According to PBEsol, TaZr2Ru4Ge2Si2 (Immm) has a lowest zone-center optical phonon frequency (negative if imaginary) of 75.70 cm⁻¹. According to PBEsol, MoV3C4 (I4/mmm, tetragonal) has a lowest zone-center optical phonon frequency (negative if imaginary) of 216.3 cm⁻¹. At the MACE-MPA-0 (machine-learned potential) level, Ni8Co2Mn (C2/m, monoclinic) shows a lowest zone-center optical phonon frequency (negative if imaginary) of 140.6 cm⁻¹. At the PET-OMat-S (machine-learned potential) level, Cu2Mg3Ca2 (C2/m, monoclinic) shows a lowest zone-center optical phonon frequency (negative if imaginary) of 83.37 cm⁻¹. According to HSE06, Ag4Ni2PtCo (I4mm, tetragonal) (remark: doubtful) has a lowest zone-center optical phonon frequency (negative if imaginary) of 76.04 cm⁻¹. At the HSE06 level, Al4Mn (I4/m, tetragonal) (remark: doubtful) shows a lowest zone-center optical phonon frequency (negative if imaginary) of 175.0 cm⁻¹. At the PBEsol level, CuCo2CrN (P4/mmm, tetragonal) shows a lowest zone-center optical phonon frequency (negative if imaginary) of 114.8 cm⁻¹. According to MACE-MPA-0 (machine-learned potential), InScSe2O8 (P-3m1, trigonal) has a lowest zone-center optical phonon frequency (negative if imaginary) of -74.50 cm⁻¹. At the SevenNet-0+D3(BJ) (machine-learned potential) level, CdMnSe2 (R3m) (remark: not the ground state) shows a lowest zone-center optical phonon frequency (negative if imaginary) of 35.58 cm⁻¹. At the PET-OMat-S (machine-learned potential) level, Hg2PdNi (P4/mmm, tetragonal) shows a lowest zone-center optical phonon frequency (negative if imaginary) of 60.98 cm⁻¹. At the MACE-MPA-0 (machine-learned potential) level, SnTiMg4O8 (P-1, triclinic) shows a lowest zone-center optical phonon frequency (negative if imaginary) of 73.73 cm⁻¹. According to LDA, GeSi7 (I-42m) has a lowest zone-center optical phonon frequency (negative if imaginary) of 127.5 cm⁻¹.